YGa₃ (111) surface [Pm3̄m], 9.7-Å-thick slab by WC -> density of states within about 0.2 eV of the Fermi level 0.430 states/eV per atom
AgInSn₃ (001) surface [C2/m], 17.4-Å-thick slab by PBEsol -> density of states within about 0.2 eV of the Fermi level 0.490 states/eV per atom
CaAgGe₂ (010) surface [Pnma], 10.8-Å-thick slab by PBEsol -> density of states within about 0.2 eV of the Fermi level 0.390 states/eV per atom
Sc4FeGa, (010) film, about 12 Å thick (on the ordered crystal's own axes), with Ti for the outermost Sc by HSE06 -> density of states within about 0.2 eV of the Fermi level 0.611 states/eV per atom